Within PET-OMAD-S+D3(BJ) (machine-learned potential), N₅Sc₄Y (space group Immm, No. 71) ((001) plane strained biaxially by -0.8%) is found to have a strain energy of 2.112 meV/atom and a mean in-plane stress σ_∥ (positive = tensile) of -3.768 GPa.